Relaxed structures from a DFT study of Pt on B's site in Al7BN8 (Cm)

They can include metastable forms and reference structures, such as a clean host or a free molecule. Learned potentials proposed many of the starting structures, and made any amorphous part.

A periodic cell (Al42B5N48Pt, charge +2, atomic moments summing to 0.8 μB), relaxed in r2SCAN with forces of up to 0.19 eV/Å left:
96
Lattice="9.7657 0 0.0055 4.8829 -9.1373 0.0027 -0.0177 0 -10.5579" pbc="T T T"
Al 4.997 -6.077 -10.545
N 12.899 -6.097 -10.539
Al 9.878 -3.064 -10.543
N 8.016 -3.045 -10.541
N 3.117 -0.001 -10.499
Al 5.008 0 -10.546
Al 2.455 -1.566 -9.761
Al 7.343 -7.581 -9.742
N 10.392 -7.584 -9.671
Al 12.263 -7.593 -9.684
Al 2.482 -4.627 -9.65
N 5.514 -1.553 -9.681
Al 7.382 -1.548 -9.689
N 5.481 -7.631 -9.632
N 10.369 -4.597 -9.622
N 5.484 -4.54 -9.626
Al 7.363 -4.514 -9.645
N 10.36 -1.508 -9.633
N 3.154 -1.77 -7.983
Al 4.886 -7.566 -7.88
Al 9.943 -7.517 -7.904
N 8.036 -7.392 -7.942
Al 4.937 -4.596 -7.859
Al 9.82 -4.548 -7.855
Al 5.062 -1.631 -7.918
Al 9.767 -1.58 -7.88
N 12.737 -7.517 -7.803
N 3.032 -4.771 -7.798
N 7.914 -4.38 -7.793
N 7.85 -1.633 -7.806
Pt 2.748 -0.021 -7.066
N 5.528 -6.102 -6.99
N 10.605 -6.056 -6.986
B 12.216 -6.08 -6.977
Al 2.466 -3.195 -6.964
N 5.722 -3.086 -6.992
B 7.333 -3.06 -6.981
N 10.411 -3.041 -6.989
N 0.683 -0.008 -7.022
N 5.333 -0.008 -7.007
Al 7.332 -0.006 -6.984
Al 7.349 -5.952 -6.948
N 12.751 -6.09 -5.397
N 7.867 -3.041 -5.399
N 12.846 -9.135 -5.258
Al 4.872 -6.088 -5.269
N 3.127 -3.042 -5.258
Al 9.757 -3.043 -5.266
Al 4.959 -9.134 -5.206
Al 9.847 -9.13 -5.163
N 8.01 -6.081 -5.243
Al 9.893 -6.076 -5.239
Al 5.011 -3.055 -5.246
N 7.945 -9.116 -5.081
Al 2.496 -4.55 -4.356
N 5.499 -4.599 -4.357
N 10.383 -4.531 -4.354
N 5.478 -7.587 -4.343
N 10.405 -7.606 -4.336
Al 12.275 -7.623 -4.344
Al 7.342 -7.494 -4.266
Al 7.378 -4.576 -4.349
Al 2.462 -1.626 -4.274
N 5.517 -1.522 -4.341
Al 7.39 -1.508 -4.345
N 10.365 -1.542 -4.342
Al 4.949 -7.623 -2.554
Al 9.855 -7.59 -2.558
Al 4.961 -4.56 -2.581
Al 9.843 -4.574 -2.578
Al 4.971 -1.542 -2.561
Al 9.836 -1.512 -2.553
N 12.808 -7.745 -2.511
N 7.935 -7.47 -2.475
N 7.927 -4.688 -2.522
N 3.044 -4.448 -2.53
N 3.052 -1.66 -2.483
N 7.928 -1.392 -2.514
N 5.56 -9.135 -1.706
Al 7.397 -9.134 -1.694
N 10.592 -9.134 -1.74
N 5.715 -6.085 -1.735
B 7.344 -6.058 -1.713
N 10.438 -6.077 -1.714
Al 12.273 -6.091 -1.703
B 2.459 -3.087 -1.719
N 5.555 -3.056 -1.72
Al 7.391 -3.046 -1.704
N 10.598 -3.049 -1.733
B 7.346 0 -1.726
N 2.991 -3.095 -0.159
N 7.874 -6.049 -0.143
N 7.881 0 -0.135
Al 9.775 -6.076 -0.01
Al 4.892 -3.061 -0.017
Al 0.004 0 -0.002

A periodic cell (Al42B5N48Pt, charge -1), relaxed in r2SCAN with forces of up to 0.15 eV/Å left:
96
Lattice="9.7657 0 0.0055 4.8829 -9.1373 0.0027 -0.0177 0 -10.5579" pbc="T T T"
N 3.126 -0.005 -10.552
Al 5.005 -0.006 -10.551
Al 5.001 -6.081 -10.541
N 12.897 -6.095 -10.531
N 8.013 -3.056 -10.534
Al 9.882 -3.07 -10.538
Al 7.364 -7.601 -9.708
N 10.42 -7.601 -9.685
Al 12.275 -7.599 -9.669
Al 7.391 -1.551 -9.672
Al 2.48 -1.549 -9.716
N 5.535 -1.549 -9.689
N 5.476 -7.635 -9.648
Al 2.482 -4.613 -9.63
N 10.359 -4.61 -9.619
N 5.476 -4.54 -9.622
Al 7.365 -4.538 -9.627
N 10.359 -1.515 -9.645
N 8.07 -7.183 -8.089
N 3.184 -1.966 -8.096
Al 4.918 -7.596 -7.869
Al 9.863 -7.517 -7.927
Al 4.981 -1.633 -7.931
Al 9.798 -1.556 -7.867
N 12.748 -7.53 -7.8
N 3.019 -4.813 -7.777
Al 4.922 -4.587 -7.848
Al 9.804 -4.565 -7.845
N 7.9 -4.338 -7.774
N 7.862 -1.621 -7.804
Pt 2.766 -0.011 -7.147
N 5.526 -6.095 -6.992
N 10.609 -6.08 -6.992
B 12.218 -6.106 -6.992
Al 7.364 -5.973 -6.974
Al 2.48 -3.177 -6.979
N 5.724 -3.07 -6.995
N 10.408 -3.056 -6.989
B 7.333 -3.047 -6.994
N 0.66 -0.007 -7.035
N 5.305 -0.007 -7.009
Al 7.303 -0.008 -6.978
N 12.757 -6.108 -5.387
N 7.874 -3.041 -5.391
Al 4.878 -6.097 -5.275
Al 9.89 -6.1 -5.253
Al 9.761 -3.052 -5.272
Al 5.006 -3.049 -5.255
N 7.979 -0.006 -5.26
N 8.009 -6.081 -5.243
N 3.126 -3.067 -5.249
Al 0.122 -0.006 -5.245
Al 4.862 -0.005 -5.154
N 3.079 -0.003 -4.809
Al 12.278 -7.643 -4.35
Al 2.497 -4.566 -4.365
N 5.501 -4.599 -4.361
Al 7.38 -4.582 -4.362
N 10.383 -4.55 -4.358
Al 7.394 -1.507 -4.354
N 5.474 -7.585 -4.343
N 10.418 -7.615 -4.34
Al 7.362 -7.536 -4.272
Al 2.478 -1.61 -4.279
N 10.357 -1.563 -4.34
N 5.534 -1.533 -4.343
Al 4.955 -7.626 -2.565
Al 9.835 -7.592 -2.575
Al 4.956 -4.569 -2.584
Al 9.838 -4.58 -2.581
Al 4.951 -1.557 -2.577
Al 9.839 -1.523 -2.562
N 12.809 -7.755 -2.506
N 7.919 -7.42 -2.458
N 7.927 -4.667 -2.538
N 3.046 -4.484 -2.542
N 3.034 -1.73 -2.463
N 7.928 -1.397 -2.509
N 5.701 -0.005 -1.754
N 5.701 -6.086 -1.737
B 7.359 -6.076 -1.706
N 10.435 -6.085 -1.712
Al 12.272 -6.101 -1.696
B 2.475 -3.075 -1.71
N 5.551 -3.063 -1.716
N 10.584 -3.062 -1.733
Al 7.388 -3.049 -1.699
N 0.68 -0.005 -1.726
Al 2.524 -0.006 -1.736
B 7.349 -0.007 -1.728
N 7.857 -6.048 -0.176
N 2.974 -3.104 -0.18
N 7.895 -0.007 -0.142
Al 9.756 -6.099 -0.002
Al 4.873 -3.052 -0.005
Al 0.021 -0.006 -0.008

A periodic cell (Al42B5N48Pt, charge -2, atomic moments summing to 0.8 μB), relaxed in r2SCAN with forces of up to 0.16 eV/Å left:
96
Lattice="9.7657 0 0.0055 4.8829 -9.1373 0.0027 -0.0177 0 -10.5579" pbc="T T T"
Al 4.849 -3.025 -10.552
Al 4.886 -9.124 -10.548
N 8.004 -9.125 -10.549
Al 9.889 -9.126 -10.547
Al 5 -6.066 -10.532
Al 9.729 -6.094 -10.539
N 12.896 -6.069 -10.53
N 8.01 -3.051 -10.54
Al 9.878 -3.058 -10.54
Al 7.377 -7.586 -9.675
N 10.425 -7.593 -9.686
Al 12.271 -7.573 -9.658
Al 2.47 -1.535 -9.734
N 5.554 -1.525 -9.703
Al 7.399 -1.542 -9.672
N 5.483 -7.617 -9.638
Al 2.482 -4.586 -9.621
N 10.358 -4.595 -9.623
N 5.471 -4.52 -9.62
Al 7.362 -4.528 -9.619
N 10.351 -1.505 -9.647
N 3.272 -1.997 -8.19
N 8.11 -7.204 -8.083
Al 4.895 -7.566 -7.861
Al 9.867 -7.562 -7.9
Al 5.037 -1.567 -7.917
Al 9.781 -1.541 -7.856
N 12.748 -7.474 -7.807
N 3.009 -4.778 -7.768
Al 4.913 -4.555 -7.84
Al 9.798 -4.575 -7.846
N 7.892 -4.332 -7.773
N 7.857 -1.644 -7.815
N 5.276 -9.116 -6.997
N 10.376 -9.13 -6.996
Al 12.274 -9.127 -6.964
N 5.531 -6.07 -6.993
N 10.606 -6.074 -6.991
B 12.208 -6.089 -7.012
Al 7.377 -5.994 -7
Al 2.48 -3.098 -6.987
N 5.725 -3.052 -6.992
N 10.397 -3.059 -6.998
B 7.329 -3.028 -7.013
Pt 2.546 -0.378 -7.006
N 12.755 -6.099 -5.375
N 7.874 -3.017 -5.379
Al 4.873 -6.082 -5.28
Al 9.882 -6.079 -5.261
Al 5.005 -3.037 -5.257
Al 9.758 -3.033 -5.278
Al 4.943 -9.12 -5.218
Al 9.777 -9.118 -5.212
N 12.83 -9.125 -5.199
N 8 -6.063 -5.25
N 3.131 -3.066 -5.244
N 7.972 -9.084 -4.88
Al 2.495 -4.555 -4.372
N 5.503 -4.587 -4.357
Al 7.38 -4.561 -4.371
N 10.38 -4.533 -4.356
N 5.472 -7.565 -4.333
N 10.398 -7.587 -4.331
Al 12.253 -7.62 -4.338
Al 7.356 -7.514 -4.281
Al 2.48 -1.567 -4.336
N 5.51 -1.517 -4.341
Al 7.367 -1.492 -4.343
N 10.354 -1.541 -4.339
Al 4.946 -7.609 -2.559
Al 9.826 -7.574 -2.571
Al 9.831 -4.566 -2.582
Al 4.95 -4.55 -2.585
Al 4.938 -1.537 -2.581
Al 9.84 -1.505 -2.561
N 12.801 -7.733 -2.492
N 7.91 -7.409 -2.464
N 7.921 -4.653 -2.541
N 3.038 -4.466 -2.546
N 3.024 -1.694 -2.491
N 7.925 -1.382 -2.5
N 10.58 -9.124 -1.751
N 5.556 -9.124 -1.713
Al 7.398 -9.125 -1.731
B 12.229 -9.129 -1.716
N 5.693 -6.069 -1.734
B 7.352 -6.062 -1.701
N 10.424 -6.067 -1.703
Al 12.263 -6.078 -1.689
B 2.472 -3.055 -1.725
N 5.541 -3.044 -1.714
Al 7.38 -3.035 -1.699
N 10.579 -3.047 -1.739
N 7.847 -6.035 -0.18
N 2.967 -3.084 -0.205
N 12.783 -9.123 -0.131

A periodic cell (Al42B5N48Pt, charge -3), relaxed in r2SCAN with forces of up to 0.19 eV/Å left:
96
Lattice="9.7657 0 0.0055 4.8829 -9.1373 0.0027 -0.0177 0 -10.5579" pbc="T T T"
Al 9.736 -6.095 -10.55
Al 4.853 -3.022 -10.553
Al 4.9 -9.128 -10.548
Al 4.995 -6.056 -10.537
N 12.889 -6.071 -10.534
Al 9.878 -3.06 -10.535
N 8.007 -3.046 -10.536
N 5.491 -7.605 -9.66
Al 7.383 -7.584 -9.696
N 10.418 -7.593 -9.69
Al 12.263 -7.574 -9.659
Al 2.502 -1.535 -9.698
N 5.536 -1.523 -9.695
Al 7.381 -1.544 -9.662
N 10.376 -1.512 -9.657
Al 2.485 -4.59 -9.62
N 10.361 -4.599 -9.623
N 5.479 -4.517 -9.625
Al 7.368 -4.527 -9.615
N 8.1 -7.284 -8.076
N 3.22 -1.838 -8.079
Al 4.891 -7.55 -7.889
Al 9.876 -7.586 -7.887
Al 9.775 -1.567 -7.886
Al 4.994 -1.532 -7.892
N 12.751 -7.438 -7.823
N 3.019 -4.753 -7.778
Al 9.809 -4.571 -7.842
Al 4.927 -4.546 -7.844
N 7.902 -4.366 -7.774
N 7.87 -1.678 -7.826
N 5.201 -9.126 -7.103
N 10.459 -9.128 -7.003
Al 12.35 -9.128 -6.972
N 5.536 -6.066 -7.001
Al 7.389 -6.051 -6.988
N 10.607 -6.069 -7
B 12.215 -6.08 -7.025
Al 2.506 -3.069 -6.993
N 10.419 -3.05 -6.999
N 5.726 -3.048 -7.003
B 7.333 -3.039 -7.026
Pt 7.318 -9.12 -6.419
N 12.775 -6.084 -5.391
N 7.893 -3.032 -5.396
Al 5.039 -9.127 -5.27
Al 4.887 -6.078 -5.281
Al 9.904 -6.085 -5.26
Al 5.022 -3.032 -5.264
Al 9.771 -3.038 -5.278
Al 9.829 -9.128 -5.222
N 12.885 -9.128 -5.199
N 8.027 -6.053 -5.239
N 3.145 -3.06 -5.245
N 8.18 -9.128 -4.452
N 10.461 -7.576 -4.351
Al 2.507 -4.552 -4.375
N 5.512 -4.58 -4.36
Al 7.39 -4.563 -4.371
N 10.396 -4.536 -4.359
N 5.578 -1.541 -4.353
Al 7.42 -1.496 -4.35
Al 12.303 -7.622 -4.348
N 5.441 -7.548 -4.311
Al 7.339 -7.536 -4.319
Al 2.456 -1.581 -4.319
N 10.326 -1.567 -4.307
Al 9.806 -7.583 -2.616
Al 9.839 -4.569 -2.586
Al 4.957 -4.546 -2.588
Al 4.923 -1.534 -2.619
N 12.809 -7.741 -2.482
Al 4.953 -7.604 -2.548
N 7.93 -4.631 -2.539
N 3.049 -4.486 -2.543
N 3.01 -1.758 -2.454
Al 9.836 -1.513 -2.544
N 7.927 -1.375 -2.484
N 7.894 -7.36 -2.45
Al 7.41 -9.128 -1.771
N 10.57 -9.127 -1.764
N 5.562 -9.126 -1.717
B 12.228 -9.127 -1.724
N 5.691 -6.054 -1.723
B 7.356 -6.064 -1.699
N 10.42 -6.081 -1.715
Al 12.258 -6.091 -1.698
B 2.474 -3.056 -1.704
N 10.575 -3.061 -1.722
N 5.538 -3.034 -1.716
Al 7.377 -3.025 -1.7
N 7.857 -6.025 -0.168
N 2.975 -3.094 -0.173
N 12.784 -9.127 -0.116
N 8.015 -9.128 -0.006
Al 9.897 -9.127 0

A periodic cell (Al42B5N48Pt, charge -3), relaxed in r2SCAN with forces of up to 0.23 eV/Å left:
96
Lattice="9.7657 0 0.0055 4.8829 -9.1373 0.0027 -0.0177 0 -10.5579" pbc="T T T"
Al 4.916 -9.131 -10.545
Al 5.018 -6.054 -10.545
Al 9.751 -6.099 -10.548
N 12.912 -6.066 -10.537
N 8.026 -3.055 -10.539
Al 9.897 -3.066 -10.543
Al 4.865 -3.021 -10.549
N 5.507 -7.603 -9.664
Al 7.399 -7.583 -9.695
N 10.442 -7.596 -9.696
Al 12.282 -7.572 -9.669
Al 2.518 -1.54 -9.697
N 5.559 -1.524 -9.698
Al 7.399 -1.548 -9.671
N 10.392 -1.52 -9.659
Al 2.501 -4.583 -9.623
N 10.377 -4.601 -9.624
N 5.493 -4.518 -9.625
Al 7.383 -4.538 -9.618
N 8.142 -7.242 -8.103
N 3.259 -1.884 -8.104
Al 9.902 -7.584 -7.893
Al 4.89 -7.535 -7.899
Al 9.771 -1.582 -7.896
Al 5.018 -1.538 -7.895
N 12.75 -7.43 -7.831
N 3.028 -4.757 -7.78
Al 9.817 -4.584 -7.844
Al 4.933 -4.539 -7.844
N 7.912 -4.366 -7.776
N 7.866 -1.695 -7.834
N 5.114 -9.128 -7.132
N 10.471 -9.13 -7
Al 12.384 -9.132 -6.98
N 5.546 -6.062 -7.005
Al 7.399 -6.054 -6.995
N 10.626 -6.071 -6.998
B 12.228 -6.08 -7.029
Al 2.516 -3.071 -6.998
N 10.428 -3.057 -7.005
N 5.743 -3.049 -6.998
B 7.343 -3.045 -7.03
Pt 7.185 -9.122 -6.491
N 12.794 -6.082 -5.388
N 7.912 -3.038 -5.391
Al 5.044 -9.128 -5.283
Al 4.904 -6.084 -5.283
Al 9.922 -6.089 -5.261
N 3.159 -3.055 -5.252
Al 5.038 -3.033 -5.262
Al 9.788 -3.035 -5.28
Al 9.911 -9.129 -5.208
N 12.89 -9.128 -5.196
N 8.042 -6.065 -5.248
N 8.214 -9.13 -4.622
N 5.529 -4.585 -4.363
Al 7.407 -4.572 -4.377
Al 2.523 -4.549 -4.382
N 10.411 -4.535 -4.363
N 5.464 -7.557 -4.314
Al 7.367 -7.562 -4.348
N 10.489 -7.57 -4.338
Al 12.332 -7.617 -4.343
Al 2.483 -1.561 -4.349
N 5.606 -1.551 -4.339
N 10.349 -1.561 -4.311
Al 7.449 -1.502 -4.347
Al 4.974 -7.608 -2.551
Al 9.834 -7.582 -2.609
Al 4.974 -4.55 -2.592
Al 9.856 -4.571 -2.591
N 3.065 -4.478 -2.55
Al 4.949 -1.538 -2.609
N 12.832 -7.741 -2.478
N 7.917 -7.393 -2.474
N 7.947 -4.642 -2.545
N 3.032 -1.729 -2.477
Al 9.857 -1.511 -2.549
N 7.949 -1.381 -2.48
Al 7.425 -9.129 -1.75
N 10.593 -9.128 -1.761
N 5.58 -9.128 -1.713
B 12.25 -9.129 -1.722
N 5.715 -6.06 -1.734
B 7.373 -6.07 -1.712
N 10.44 -6.078 -1.713
Al 12.279 -6.087 -1.699
B 2.488 -3.055 -1.719
N 10.595 -3.059 -1.731
N 5.554 -3.041 -1.714
Al 7.394 -3.035 -1.701
N 7.874 -6.034 -0.186
N 2.988 -3.088 -0.192
N 12.807 -9.129 -0.12
N 8.036 -9.13 0.004
Al 9.92 -9.129 0.003

A periodic cell (Al105B14N120Pt, charge +1, atomic moments summing to 1.6 μB), relaxed in r2SCAN with forces of up to 0.10 eV/Å left:
240
Lattice="9.7746 -9.1373 5.2844 -9.7746 -9.1373 -5.2844 4.8652 -9.1373 -10.5552" pbc="T T T"
N -1.74 -20.075 -13.298
N -1.74 -16.474 -13.299
Al -4.863 -16.692 -13.163
Al 0.049 -22.89 -13.132
Al 0.049 -13.659 -13.131
N 0.825 -21.367 -12.271
Pt -2.167 -18.274 -12.325
N 0.422 -18.274 -12.275
N -4.247 -15.213 -12.271
N 0.825 -15.182 -12.271
Al -2.417 -15.087 -12.248
N 2.969 -21.333 -10.671
N 2.969 -15.216 -10.671
N -1.921 -12.172 -10.675
Al 4.864 -21.326 -10.55
Al -4.916 -15.223 -10.553
Al -0.023 -12.171 -10.55
N 3.115 -24.369 -10.53
Al 0.113 -21.334 -10.521
N 3.066 -18.275 -10.542
N -1.77 -15.227 -10.527
Al 0.113 -15.214 -10.52
Al 4.864 -15.224 -10.55
N 3.116 -12.18 -10.53
Al 0.033 -18.274 -10.423
N -1.834 -18.275 -10.242
N 5.485 -25.908 -9.641
Al 2.474 -22.884 -9.636
N 5.485 -22.822 -9.63
N 0.625 -19.807 -9.606
Al 2.496 -19.786 -9.626
N 5.46 -19.82 -9.632
Al 2.497 -16.764 -9.626
N -4.297 -16.714 -9.619
N 0.626 -16.742 -9.606
N 5.46 -16.731 -9.632
N -4.281 -13.731 -9.64
Al -2.401 -13.717 -9.632
N 0.594 -13.668 -9.628
Al 2.475 -13.665 -9.636
N 5.485 -13.728 -9.63
N 0.597 -10.679 -9.632
Al 2.47 -10.689 -9.649
N 5.485 -10.642 -9.641
Al -2.427 -16.648 -9.528
Al 4.934 -22.836 -7.856
Al -4.825 -13.699 -7.863
Al 4.934 -13.713 -7.855
Al -4.821 -10.672 -7.868
Al 4.912 -10.721 -7.878
Al 0.06 -10.647 -7.856
N 3.023 -22.969 -7.795
N 7.908 -22.632 -7.794
N 7.903 -19.904 -7.795
Al 0.065 -19.823 -7.827
Al 4.94 -19.781 -7.846
Al 9.821 -19.799 -7.849
N 3.027 -19.673 -7.789
N 3.027 -16.876 -7.789
Al 4.94 -16.769 -7.846
Al 9.821 -16.752 -7.849
Al 0.064 -16.726 -7.827
N 7.902 -16.646 -7.795
N 7.908 -13.917 -7.793
N -1.853 -13.826 -7.792
Al 0.061 -13.712 -7.848
N 3.023 -13.581 -7.795
N -6.738 -10.788 -7.813
N 3.016 -10.791 -7.803
N -1.855 -10.533 -7.802
N 3.016 -7.484 -7.803
N -1.855 -16.591 -7.728
N 0.651 -21.333 -6.976
Al 2.489 -21.323 -6.972
N 5.69 -21.31 -7.01
B 7.328 -21.287 -7.004
N 10.418 -21.301 -6.979
N 0.805 -18.275 -7.008
B 2.441 -18.275 -6.989
N 5.528 -18.275 -6.984
Al 7.365 -18.275 -6.969
N 10.58 -18.275 -7.004
B 7.328 -15.262 -7.004
N -4.077 -15.225 -7.005
B -2.438 -15.224 -6.963
N 0.651 -15.216 -6.976
Al 2.489 -15.227 -6.971
N 5.69 -15.24 -7.01
N 10.417 -15.249 -6.979
Al 7.357 -12.325 -6.964
B -7.319 -12.207 -7.024
N -4.231 -12.186 -7.011
Al -2.392 -12.181 -6.985
N 0.812 -12.178 -7.011
B 2.434 -12.185 -6.992
N 5.528 -12.199 -6.986
N -4.069 -9.137 -7.03
B -2.435 -9.137 -7.014
N 0.657 -9.138 -6.997
Al 2.493 -9.138 -6.982
N 5.549 -9.137 -7.003
N -6.789 -12.222 -5.465
N 2.968 -18.274 -5.399
N 12.738 -18.275 -5.387
N -1.918 -15.218 -5.375
N 7.853 -15.24 -5.391
N 2.963 -12.178 -5.398
N -1.894 -9.137 -5.418
N 2.963 -6.095 -5.398
N 3.13 -21.324 -5.251
Al 5.006 -21.317 -5.252
Al 4.868 -18.274 -5.271
Al 9.883 -18.274 -5.251
Al 14.633 -18.275 -5.271
Al -0.017 -15.225 -5.264
N 3.131 -15.225 -5.251
Al 5.006 -15.232 -5.251
Al 9.75 -15.241 -5.266
Al -4.889 -12.195 -5.302
N -1.75 -12.188 -5.26
Al 0.122 -12.188 -5.255
Al 4.859 -12.189 -5.268
N -6.633 -9.137 -5.259
Al -4.745 -9.138 -5.276
Al -0.004 -9.137 -5.285
Al 0.122 -6.087 -5.255
Al 0.118 -18.275 -5.245
N 8.011 -18.274 -5.248
N 8.004 -12.185 -5.243
N 3.106 -9.137 -5.245
Al 4.971 -9.137 -5.191
Al -7.287 -10.69 -4.481
Al -7.287 -7.584 -4.482
N 0.607 -19.824 -4.355
Al 2.488 -19.831 -4.369
N 5.49 -19.77 -4.356
Al 7.369 -19.76 -4.36
Al -2.398 -16.782 -4.355
N 5.49 -16.779 -4.356
Al 7.369 -16.789 -4.359
N 0.607 -16.725 -4.355
Al 2.488 -16.718 -4.369
Al 12.244 -16.723 -4.364
N -4.287 -13.679 -4.353
Al -2.401 -13.666 -4.358
N 0.606 -13.729 -4.354
Al 2.483 -13.736 -4.369
N 5.493 -13.68 -4.356
N -4.236 -10.69 -4.405
Al -2.368 -10.686 -4.397
N 0.588 -10.635 -4.351
Al 2.47 -10.632 -4.355
N -4.236 -7.585 -4.406
Al -2.368 -7.589 -4.397
N 0.588 -7.64 -4.351
Al 2.47 -7.642 -4.355
N 0.606 -4.546 -4.354
Al 2.483 -4.537 -4.369
N 10.371 -16.733 -4.347
Al 7.373 -13.695 -4.347
N 10.368 -13.744 -4.344
N 5.477 -10.698 -4.334
Al 7.347 -10.764 -4.243
Al 0.073 -16.763 -2.579
Al 9.836 -16.765 -2.571
Al 4.953 -16.739 -2.583
Al 0.067 -13.692 -2.581
Al 4.95 -13.711 -2.578
Al 9.835 -13.7 -2.563
Al -4.724 -10.765 -2.641
Al 0.046 -10.665 -2.573
Al 4.932 -10.651 -2.552
Al 0.046 -7.609 -2.572
Al 4.933 -7.622 -2.553
Al -4.724 -7.51 -2.642
Al 0.067 -4.582 -2.581
N -1.844 -16.879 -2.516
N 7.92 -16.879 -2.517
N 3.036 -16.623 -2.529
N 3.03 -13.816 -2.534
N -1.849 -13.582 -2.513
N 7.921 -13.585 -2.508
N -1.899 -10.77 -2.518
N 3.02 -10.53 -2.516
N 3.02 -7.744 -2.516
N -1.899 -7.505 -2.518
N -1.849 -4.693 -2.513
N 3.03 -4.458 -2.534
N 7.919 -10.82 -2.443
N 0.664 -18.274 -1.711
Al 2.505 -18.274 -1.721
Al -2.384 -15.237 -1.701
N 0.818 -15.223 -1.742
B 2.455 -15.204 -1.74
N 5.544 -15.225 -1.727
Al 7.382 -15.23 -1.701
N 10.586 -15.234 -1.726
B 12.208 -15.227 -1.707
B -2.43 -12.222 -1.699
N 0.642 -12.177 -1.716
Al 2.486 -12.177 -1.704
N 5.697 -12.185 -1.721
B 7.337 -12.188 -1.678
Al -2.444 -9.137 -1.703
N 0.799 -9.138 -1.731
B 2.439 -9.137 -1.711
N 5.536 -9.137 -1.706
Al 7.377 -9.137 -1.672
B -2.429 -6.052 -1.699
N 0.642 -6.097 -1.715
Al 2.486 -6.097 -1.704
N 0.818 -3.051 -1.742
Al -2.384 -3.037 -1.701
N 2.986 -15.19 -0.182
N 7.856 -12.194 -0.09
N 2.968 -9.137 -0.12
Al 0.121 -15.219 0.012
Al 4.886 -15.218 -0.018
N 8.024 -15.224 0.024
N 3.126 -12.17 0.021
Al 5.004 -12.179 0.031
Al 9.757 -12.187 0.02
Al 0.103 -9.138 0.021
Al 4.871 -9.137 0.012
N 8.017 -9.137 0.047
N 3.126 -6.105 0.021
Al 5.004 -6.096 0.031
Al 0.122 -3.056 0.012
Al 2.499 -13.66 0.908
N 5.487 -13.733 0.931
Al 7.374 -13.746 0.927
Al 2.483 -10.684 0.915
N 5.495 -10.633 0.93
Al 7.376 -10.63 0.929
Al 2.483 -7.591 0.916
N 5.495 -7.642 0.93
Al 2.499 -4.615 0.908
Al 9.847 -10.648 2.706
N 7.931 -10.532 2.769
B 7.345 -9.137 3.565
